Computed values

crystal; system; theory; remark; result
clean C54-TiSi2(001); "Al atom (in CH3AlCl2; bonded to C and 2 Cl, and to 2 Si and 2 Ti of the surface) of reacted AlMeCl2 (inserted into a surface bond), coverage 0.64 per nm²"; PBEsol ΔSCF on r²SCAN+rVV10 geometries; "its lab check passed, but had no case like this; the thin slab distorts; the surface is metastable, as it has a lower form; its calibration, in a metal, may not carry over; other products may be lower"; core-level Al 2p3/2 binding energy (from the Fermi level, calibrated to one measured line) 74.04 eV
clean α-Al2O3(0001); "surface Al atom (bonded to 3 O, and to Br of the adsorbate; 0.4 Å above the adsorbate-free surface's top heavy atom; one of 3 alike) beside intact adsorbed TiBr4, coverage 0.73 per nm²"; HSE06 ΔSCF on r²SCAN+rVV10 geometries; "its lab check passed, but had no case like this; partly dissociated, with a bond stretched by over 18%; its calibration, in a metal, may not carry over"; core-level Al 2p3/2 binding energy (from the vacuum level of the adsorbate-free surface, calibrated to one measured line) 78.91 eV
bare Ge(100) slab with p(2×2) dimer buckling; "Al atom (in C2H6Al; bonded to 2 C, and to 2 Ge of the surface) of the adsorbed product of the step AlMe3 → AlMe2* + Me*, coverage 0.78 per nm²"; HSE06 ΔSCF on r²SCAN+rVV10 geometries; "its lab check passed, but had no case like this; its calibration, in a metal, may not carry over; the product may have lower forms"; core-level Al 2p3/2 binding energy (from the vacuum level of the adsorbate-free surface, calibrated to one measured line) 77.17 eV
bare Pt(111) surface; "Al atom (in AlCl2; bonded to 2 Cl, and to 2 Pt of the surface) of the adsorbed product of the step AlCl3 → AlCl2* + Cl*, coverage 0.94 per nm²"; PBEsol ΔSCF on r²SCAN+rVV10 geometries; "its lab check passed, but had no case like this; the program warned about the relaxation's electronic state; its calibration, in a metal, may not carry over; the product may have lower forms"; core-level Al 2p3/2 binding energy (from the Fermi level, calibrated to one measured line) 73.08 eV
bare (10-10) face of AlN; "surface Al atom (bonded to 3 N, and to N of the adsorbate; 0.1 Å above the adsorbate-free surface's top heavy atom; Al-N 1.87 to 1.89 Å, Al-adsorbate N 1.87 Å; one of 2 alike) beside reacted Sn(NMe2)4 (split into C4H12N2Sn (on Al and N), C2H6N (on Al and N) and C2H6N (on Al)), coverage 0.59 per nm²"; PBEsol ΔSCF on r²SCAN+rVV10 geometries; "its lab check passed, but had no case like this; its calibration, in a metal, may not carry over; other products may be lower"; core-level Al 2p3/2 binding energy (from the vacuum level of the adsorbate-free surface, calibrated to one measured line) 77.66 eV
β-Si3N4(0001) with 6.0 OH and 6.0 NH per nm²; Al atom (bonded to 3 Cl, and to O of the surface) of intact adsorbed AlCl3, coverage 0.67 per nm²; HSE06 ΔSCF on r²SCAN+rVV10 geometries; "its lab check passed, but had no case like this; the surface is metastable, as it has a lower form; its calibration, in a metal, may not carry over; a bond of the surface opens"; core-level Al 2p3/2 binding energy (from the vacuum level of the adsorbate-free surface, calibrated to one measured line) 80.30 eV
bare Al(111) surface; "surface Al atom (bonded to 6 Al, and to C of the adsorbate; 0.6 Å above the adsorbate-free surface's top heavy atom) beside the adsorbed product of the step AlMe2(OiPr) → AlMe(OiPr)* + Me*, coverage 0.91 per nm²"; r²SCAN ΔSCF on r²SCAN+rVV10 geometries; "its lab check passed, but had no case like this; the product may have lower forms"; "core-level Al 2p3/2 binding energy (from the Fermi level, calibrated to one measured line) 72.55 eV; core-level Al 2p3/2 binding-energy shift (relative to the substrate's own line) -0.10 eV; initial-state part of the Al 2p3/2 shift (relative to the substrate's own line) -0.20 eV; final-state (screening) part of the Al 2p3/2 shift (relative to the substrate's own line) 0.10 eV"
bare Co(0001); Al atom (bonded to 4 Co of the surface) of the adsorbed product of the step AlMe* → Al* + Me* (earlier: AlMe3 monomer dissociates at its bond to Me, then the fragment gives Me to the face), coverage 1.19 per nm²; RPBE ΔSCF on r²SCAN+rVV10 geometries; "its lab check passed, but had no case like this; its calibration, in a metal, may not carry over; the product may have lower forms"; core-level Al 2p3/2 binding energy (from the Fermi level, calibrated to one measured line) 72.25 eV
bare Cu(111) surface; "Al atom (in AlCl2; bonded to 2 Cl, and to 3 Cu of the surface) of the adsorbed product of the step AlCl3 → AlCl2* + Cl*, coverage 1.14 per nm²"; RPBE ΔSCF on r²SCAN+rVV10 geometries; "its lab check passed, but had no case like this; its calibration, in a metal, may not carry over; the product may have lower forms"; core-level Al 2p3/2 binding energy (from the Fermi level, calibrated to one measured line) 73.55 eV
OH-terminated amorphous InGaZnO4 (6.9 OH nm⁻²); "Al atom (in AlCl; bonded to Cl, and to 3 O of the surface) of the adsorbed product of the step O-H* + O-AlMeCl* → (O)2AlCl* + CH4 (earlier: AlMe2Cl monomer binds at O-H and loses Me as CH4), coverage 0.86 per nm²"; r²SCAN ΔSCF on r²SCAN+rVV10 geometries; "its lab check passed, but had no case like this; one small patch, and a learned potential made the glass; the surface is metastable, as it has a lower form; its calibration, in a metal, may not carry over; the product may have lower forms"; core-level Al 2p3/2 binding energy (from the vacuum level of the adsorbate-free surface, calibrated to one measured line) 78.40 eV
hydroxylated (0001) surface of wurtzite ZnO with 5.6 bridging OH groups per nm²; "Al atom (in C4H10Al; bonded to 2 C, and to 2 O of the surface) of reacted AlEt3 (split into C4H10Al (on O) and C2H5 (on Zn)), coverage 0.92 per nm²"; HSE06 ΔSCF on r²SCAN+rVV10 geometries; "its lab check passed, but had no case like this; the slab has an unscreened polarization field; the slab's own field lowers the top's lines by roughly 0.2 eV against the substrate's; its calibration, in a metal, may not carry over; other products may be lower"; core-level Al 2p3/2 binding energy (from the vacuum level of the adsorbate-free surface, calibrated to one measured line) 76.30 eV
OH-terminated α-cristobalite SiO2(101) bearing 4.9 single Si–OH groups per square nanometer; Al atom (bonded to 3 N, and to O of the surface) of intact adsorbed Al(NEt2)3, coverage 0.61 per nm²; PBEsol ΔSCF on r²SCAN+rVV10 geometries; "its lab check passed, but had no case like this; its calibration, in a metal, may not carry over; at best metastable, as a reacted form is lower"; core-level Al 2p3/2 binding energy (from the vacuum level of the adsorbate-free surface, calibrated to one measured line) 78.90 eV
hexagonal La2O3(0001) hydroxylated to 10.0 OH groups/nm²; "Al atom (in C4H10Al; bonded to 2 C, and to 2 O of the surface) of the adsorbed product of the step O-H* + AlEt3 → O-AlEt2* + C2H6, coverage 0.83 per nm²"; PBEsol ΔSCF on r²SCAN+rVV10 geometries; "its lab check passed, but had no case like this; one of several forms of this termination; the surface is metastable, as it has a lower form; its calibration, in a metal, may not carry over; the product may have lower forms; a little less sure, as it converged slowly"; core-level Al 2p3/2 binding energy (from the vacuum level of the adsorbate-free surface, calibrated to one measured line) 76.15 eV
GaN(0001) with H2O adsorbed on a quarter of the first-layer Ga atoms and OH on all the others; "Al atom (in C2H6Al; bonded to 2 C, and to 2 O of the surface) of the adsorbed product of the step O-H* + AlMe3 → O-AlMe2* + CH4, coverage 0.95 per nm²"; r²SCAN ΔSCF on r²SCAN+rVV10 geometries; "its lab check passed, but had no case like this; the slab has an unscreened polarization field; the surface is metastable, as it has a lower form; the slab's own field lowers the top's lines by roughly 0.2 eV against the substrate's; its calibration, in a metal, may not carry over; the product may have lower forms"; core-level Al 2p3/2 binding energy (from the vacuum level of the adsorbate-free surface, calibrated to one measured line) 78.27 eV
Si0.5Ge0.5(100), with OH on each dimer's Si and H on its Ge, on alternate sides of the row; Al atom (bonded to 3 Cl, and to O of the surface) of intact adsorbed AlCl3, coverage 0.82 per nm²; PBEsol ΔSCF on r²SCAN+rVV10 geometries; "its lab check passed, but had no case like this; one random arrangement of the alloy; its calibration, in a metal, may not carry over"; core-level Al 2p3/2 binding energy (from the vacuum level of the adsorbate-free surface, calibrated to one measured line) 79.66 eV
bare (110) face of RuAl; "surface Al atom (bonded to 6 Ru and 3 Al, and to 2 C of the adsorbate; 0.2 Å below the adsorbate-free surface's top heavy atom) beside intact adsorbed RuCp2, coverage 1.00 per nm²"; RPBE ΔSCF on r²SCAN+rVV10 geometries; "its lab check passed, but had no case like this; partly dissociated, with a bond stretched by over 18%; its calibration, in a metal, may not carry over; at best metastable, as a reacted form is lower"; core-level Al 2p3/2 binding energy (from the Fermi level, calibrated to one measured line) 72.07 eV